{"compound": "LiHfZr₂", "space_group": "Pmm2", "system": "+1.5% uniaxial strain along [001]", "method": "SCAN", "mean density of states in a window of roughly ±0.2 eV centred on E_F [states/eV per atom]": 1.162, "Fermi velocity averaged over the Fermi surface [10⁵ m/s]": 2.582}
{"compound": "K₃Sr", "space_group": "Pm3̄m", "method": "SCAN", "mean density of states in a window of roughly ±0.2 eV centred on E_F [states/eV per atom]": 1.001, "Fermi velocity averaged over the Fermi surface [10⁵ m/s]": 5.680}
{"compound": "PdNb₂S₄Se₂", "system": "2D sheet", "method": "PBE", "mean density of states in a window of roughly ±0.2 eV centred on E_F [states/eV per atom]": 0.170}
{"compound": "In₂GaSbAs₄", "space_group": "I4̄", "system": "on the lattice of In2GaAlAs4", "method": "rev-vdW-DF2", "mean density of states in a window of roughly ±0.2 eV centred on E_F [states/eV per atom]": 0.319}
{"compound": "InAu₂Sn", "space_group": "F4̄3m", "method": "r²SCAN", "mean density of states in a window of roughly ±0.2 eV centred on E_F [states/eV per atom]": 0.466, "Fermi velocity averaged over the Fermi surface [10⁵ m/s]": 11.67}
{"compound": "AgScV₂O₆", "space_group": "P4/mmm", "method": "PBE", "mean density of states in a window of roughly ±0.2 eV centred on E_F [states/eV per atom]": 0.336, "spin polarization around the Fermi energy [%]": 75.77}
{"compound": "TaNbRu₂", "space_group": "I4/mmm", "system": "at 10 GPa", "method": "LDA", "mean density of states in a window of roughly ±0.2 eV centred on E_F [states/eV per atom]": 1.064, "Fermi velocity averaged over the Fermi surface [10⁵ m/s]": 4.238}
{"compound": "Hf3Ti3N4", "space_group": "R32", "method": "LDA", "mean density of states in a window of roughly ±0.2 eV centred on E_F [states/eV per atom]": 0.421}
{"compound": "HfTaSnS₆", "space_group": "P3m1", "system": "at 4 GPa", "method": "LDA", "mean density of states in a window of roughly ±0.2 eV centred on E_F [states/eV per atom]": 0.250}
{"compound": "Cr₃Ge", "space_group": "Pm3̄m", "system": "-0.75% biaxial strain in the (111) plane", "method": "r²SCAN", "mean density of states in a window of roughly ±0.2 eV centred on E_F [states/eV per atom]": 1.111, "Fermi velocity averaged over the Fermi surface [10⁵ m/s]": 2.755, "E_strained − E_unstrained [meV/atom]": 1.857, "avg. in-plane stress (+ = tension) [GPa]": -3.164}
{"compound": "IrCoAl₂", "space_group": "P4/mmm", "method": "PBE", "mean density of states in a window of roughly ±0.2 eV centred on E_F [states/eV per atom]": 0.286, "Fermi velocity averaged over the Fermi surface [10⁵ m/s]": 4.380, "spin polarization around the Fermi energy [%]": 30.20, "maximum local spin moment [μB]": 0.348}
{"compound": "BaSn", "space_group": "Cmcm", "method": "revPBE", "mean density of states in a window of roughly ±0.2 eV centred on E_F [states/eV per atom]": 0.344, "Fermi velocity averaged over the Fermi surface [10⁵ m/s]": 4.098}